CoCuTi$_2$ (P4mm), (1 1 0) surface plane, 6.4-Å-thick slab / PBEsol / density of states within about 0.2 eV of the Fermi energy: 1.089 states/eV per atom / maximum local spin moment: 0.000 μB
Cu$_5$Pt$_6$Sb (Immm), (0 0 1) surface plane, 17.8-Å-thick slab / r²SCAN / density of states within about 0.2 eV of the Fermi energy: 0.441 states/eV per atom
OTi$_3$Zn$_2$, (001) thin film, ~8 Å thick, indexed on the ordered crystal's axes, outermost Ti replaced by Zr / HSE06 / density of states within about 0.2 eV of the Fermi energy: 0.406 states/eV per atom
Co$_4$Ge$_6$Ti (I$\bar{4}$2m), (1 0 0) surface plane, 9.1-Å-thick slab / LDA / density of states within about 0.2 eV of the Fermi energy: 0.860 states/eV per atom / DOS spin polarization near E$_F$: -26.31 % / maximum local spin moment: 1.055 μB
Fe$_5$GaV$_4$ (P4/mmm) / r²SCAN (remark: doubtful) / density of states within about 0.2 eV of the Fermi energy: 0.949 states/eV per atom / DOS spin polarization near E$_F$: -8.56 % / maximum local spin moment: 2.480 μB
ZrPd2Cu (Pmmn), (100) surface, 6.8 Å film / vdW-DF3-opt1 / density of states within about 0.2 eV of the Fermi energy: 0.360 states/eV per atom
PSe$_3$Sn$_4$ (I4/mmm), (1 0 0) surface plane, 14.5-Å-thick slab / LDA / density of states within about 0.2 eV of the Fermi energy: 0.408 states/eV per atom
In$_5$Sc$_4$Ti (P4/mmm), (1 1 0) surface plane, 4.4-Å-thick slab / LDA / density of states within about 0.2 eV of the Fermi energy: 1.086 states/eV per atom / DOS spin polarization near E$_F$: 8.46 % / maximum local spin moment: 1.076 μB
Si$_2$TaTi$_2$ (P4/mbm) / PBEsol / density of states within about 0.2 eV of the Fermi energy: 0.435 states/eV per atom
Ir5Rh4 (Immm), (001) surface, 17.1 Å film / r²SCAN / density of states within about 0.2 eV of the Fermi energy: 1.090 states/eV per atom
MoPd$_3$Pt$_3$ (P6$_3$/m), (0001) surface plane, 6.7-Å-thick slab / PBEsol / density of states within about 0.2 eV of the Fermi energy: 0.825 states/eV per atom
BaCaPt (P4/nmm), (101) surface, 12.2 Å film / BEEF-vdW (remark: doubtful) / density of states within about 0.2 eV of the Fermi energy: 0.524 states/eV per atom
PtTa (Cmcm), (1 1 0) surface plane, 10.8-Å-thick slab / N12 / density of states within about 0.2 eV of the Fermi energy: 1.039 states/eV per atom
Co2Ni3Cu2 (I4mm) / r²SCAN / density of states within about 0.2 eV of the Fermi energy: 0.708 states/eV per atom / DOS spin polarization near E$_F$: -60.68 % / maximum local spin moment: 1.982 μB
Al$_2$As$_3$B, (010) thin film, ~11 Å thick, indexed on the ordered crystal's axes, outermost As replaced by Sb / r2SCAN+D3(BJ) / density of states within about 0.2 eV of the Fermi energy: 0.148 states/eV per atom
GaLa$_6$Sb$_2$ (P$\bar{6}$2m), (10$\bar{1}$0) surface plane, 14.7-Å-thick slab / HSE06 / density of states within about 0.2 eV of the Fermi energy: 1.068 states/eV per atom
Ir2PdGa3 (P4/mmm), (110) surface, 10.3 Å film / WC / density of states within about 0.2 eV of the Fermi energy: 0.405 states/eV per atom
Mo$_2$TaW$_2$ (R$\bar{3}$m), (0001) surface plane, 13.7-Å-thick slab / HSE06 / density of states within about 0.2 eV of the Fermi energy: 0.555 states/eV per atom
Al$_2$MgZn$_2$ (I4/mmm), (1 0 0) surface plane, 9.7-Å-thick slab / HSEsol (remark: doubtful) / density of states within about 0.2 eV of the Fermi energy: 0.313 states/eV per atom
CoRh$_2$W, (100) thin film, thickness ≈ 8 Å, indexed as {0001} in the underlying hexagonal cell, Cu substituted for the outermost Co / HISS (remark: doubtful: a missing or small moment may come from starting with too little spin, or none) / density of states within about 0.2 eV of the Fermi energy: 0.367 states/eV per atom
Ge$_6$Nb$_2$Ti (C222), (0 0 1) surface plane, 13.5-Å-thick slab / PBEsol / density of states within about 0.2 eV of the Fermi energy: 0.713 states/eV per atom
AlCoCuIr, (110) thin film, around 8 Å in thickness / SCAN+rVV10 / density of states within about 0.2 eV of the Fermi energy: 0.541 states/eV per atom / DOS spin polarization near E$_F$: -17.94 % / maximum local spin moment: 1.898 μB
GeNi$_3$Si$_2$, (001) thin film, ~8 Å thick ({101} of the parent tetragonal lattice) / optB88-vdW / density of states within about 0.2 eV of the Fermi energy: 0.514 states/eV per atom
TaH2, (111) film, about 10 Å thick / PBEsol (remark: doubtful: the average over energy may be far from the value at the Fermi level itself, and can even change the other way) / density of states within about 0.2 eV of the Fermi energy: 0.448 states/eV per atom
SrCa3Zn2 (P4mm), (110) surface, 10.5 Å film / BLYP (remark: doubtful) / density of states within about 0.2 eV of the Fermi energy: 0.886 states/eV per atom
Au$_2$Cu$_2$Sn (P4/mbm), (1 0 0) surface plane, 10.4-Å-thick slab / SG4 / density of states within about 0.2 eV of the Fermi energy: 0.318 states/eV per atom
MgSc5Ir4 (P4/mmm), (110) surface, 4.4 Å film / HSE06 (remark: doubtful) / density of states within about 0.2 eV of the Fermi energy: 0.502 states/eV per atom
B$_2$CIr$_2$La (I4/mmm), (1 0 0) surface plane, 7.7-Å-thick slab / r²SCAN / density of states within about 0.2 eV of the Fermi energy: 0.401 states/eV per atom
ClK$_2$N$_2$ (C2/m), (0 1 0) surface plane, 10.5-Å-thick slab / r²SCAN / density of states within about 0.2 eV of the Fermi energy: 0.635 states/eV per atom
RuTi$_5$ (P4/mmm), (1 1 0) surface plane, 8.5-Å-thick slab / PBEsol / density of states within about 0.2 eV of the Fermi energy: 1.210 states/eV per atom
SnV$_2$ (I4/mmm), (1 0 1) surface plane, 12.1-Å-thick slab / HSE12 / density of states within about 0.2 eV of the Fermi energy: 0.466 states/eV per atom
CaCuAl (Pnma), (100) surface, 10.5 Å film / WC / density of states within about 0.2 eV of the Fermi energy: 0.476 states/eV per atom